Simulation summary

crystal & symmetry & method & remark & E$_{f}$ [eV per atom] & experiment \\
\hline
Be$_{2}$Mg$_{5}$ZnS$_{8}$ & C2, monoclinic & SG4 & - & -1.14 & - \\
CaIrGaSn & Cmc21 & r2SCAN+SOC & doubtful: it includes the strain energy of another functional's geometry & -0.64 & - \\
Sc$_{4}$SnPTe$_{2}$ & P2/m, monoclinic & MACE-MPA-0 (machine-learned potential) & - & -1.11 & - \\
dinickel boride & P6$_{3}$/mmc, hexagonal & DFT-r2SCAN & - & -0.07 & Ni2B (tetragonal, I4/mcm): formation enthalpy = -63.8 kJ/mol, or -0.22 eV/atom (298 K) \\
CoWSb$_{2}$ & P6$_{3}$/mmc, hexagonal & SOGGA11 & - & 0.13 & - \\
ZrO$_{5}$ & Cmcm, orthorhombic & SevenNet-l3i5 (machine-learned potential) & doubtful: it includes the strain energy of another functional's geometry & -0.99 & - \\
Rh$_{6}$CoCuGa$_{8}$ & I4/mmm, tetragonal & DFT-PBEsol & - & -0.56 & - \\
Zr$_{2}$Co$_{2}$Cu & Immm, orthorhombic & DFT-PBEsol & - & -0.31 & - \\
Zr$_{2}$ZnN & Cmcm, orthorhombic & MACE-MPA-0 (machine-learned potential) & - & -1.05 & - \\
CoGe$_{4}$ & P3$_{1}$21, trigonal & DFT-r2SCAN & - & 0.09 & - \\
GeSi$_{5}$ & P2/c, monoclinic & OFR2 & doubtful: it includes the strain energy of another functional's geometry & 0.01 & - \\
ScPd$_{5}$Al$_{4}$ & P4/mmm, tetragonal & DFT-r2SCAN & - & -0.91 & - \\
Zn3Mg3Se5Te & C2/m & DFT-r2SCAN & - & -0.91 & - \\
K3AlP2 & C2/c & DFT-HSE06 & - & -0.39 & - \\
VNiGe & Pnma, orthorhombic & BEEF-vdW & doubtful: it includes the strain energy of another functional's geometry & -0.29 & - \\
Au$_{4}$S$_{3}$ & I4$_{1}$/amd, tetragonal & PET-OMat-S (machine-learned potential) & - & -0.03 & - \\